Computed values

Our DFT code (PBEsol) gives SiO2: α-quartz with 2 O added, structure da75fe a ΔE vs. initial structure of -3.16 eV.
HSE06 gives K2La2Bi2O (I4/mmm) a calculated band gap of 0.0 eV.
r2SCAN+rVV10 gives trigonal ScAlCO (P3m1, #156) an energy relative to the most stable decomposition products of 11 meV per atom.
r2SCAN gives C15b LaMgNi4 (remark: the magnetic order is undecided) a largest atomic magnetic moment of 0.24 μ_B, a magnetization of 0.09 T, an absolute DOS spin polarization at E_F of 59 % and a ferromagnetic stabilization energy relative to the lowest competing magnetic order of 4 meV per magnetic atom.
r2SCAN gives hexagonal EuNiP (P-6m2, #187) a ΔE_f of -1.1 eV atom⁻¹.
r2SCAN+U (on a learned potential's structures, which DFT didn't relax again where its forces were small, with any size correction from that potential's own relaxations) gives orthorhombic LiCrGeO4 (Pmc21, #26) (ion: Li, by: vacancy, directions: 1) a Li vacancy migration barrier of 0.19 eV.
PBE bands matched to HSE06, with golden-rule ionisation and PBE phonon scattering in an energy-diffusion equation gives Ga4As3P (0.64 µm, 1e15 cm⁻³ doping) a field strength for a hole impact ionisation rate of 10⁴ per cm of 0.363 MV/cm.
r2SCAN+U predicts that orthorhombic LiCrVO4 (Imma, #74) (remark: the magnetic order is undecided) has a largest atomic magnetic moment of 2.41 μ_B, a magnetization of 0.00 T and a ferromagnetic stabilization energy relative to the lowest competing magnetic order of -16 meV per magnetic atom.
HSE06 defect energies with PBEsol corrections in mass action gives SiC (polytype 4H, dopant Al, dopant concentration 10^19.2/cm³, growth temp. 1600 °C, anion share 1) a log10 of the hole concentration in cm⁻³ of 18.01, a decimal logarithm of the compensation charge density in cm⁻³ of 14.95, a log₁₀ solid solubility (cm⁻³) of 19.47 and a thermodynamic supersaturation of -0.184 eV.
r2SCAN predicts that cubic NaSbF6 (sodium hexafluoroantimonate) (Fm-3m, #225) has an ion-clamped dielectric constant (r²SCAN) of 1.70.
r2SCAN+rVV10 gives orthorhombic Pd4InSb3 (Imm2, #44) a ΔE_f of -0.5 eV atom⁻¹.
BEEF-vdW predicts that orthorhombic LaCu4Al (Cmmm, #65) has a ρ_calc of 6.83 g/cm3 and a Fermi-level density of states of 0.49 per eV per atom.
r2SCAN predicts that cubic Ca2SbBr (Fm-3m, #225) has a ΔE_f of -1.5 eV atom⁻¹.
VASP (HSE06 on PBE+U geometries) predicts that As-doped GaN has a transition level referenced to the VBM of 0.5868 eV, a deep-level transient spectroscopy (DLTS) peak temperature of 284 K, a photoluminescence (PL) transition energy of 2.40 eV and a C_n,rad of 6.06 10⁻¹³ cm³/s.
r2SCAN gives trigonal LiBe4AlN4 (P-3m1, #164) a mean atomic volume of 7 Å^3/atom.
PBE gives rhombohedral YCo3 (R-3m, #166) a ρ_calc of 7.58 g/cm3, an energy relative to the most stable decomposition products of -4 meV per atom, a cohesive energy E_c of 4.98 eV atom⁻¹ and a Fermi-level density of states of 1.33 per eV per atom.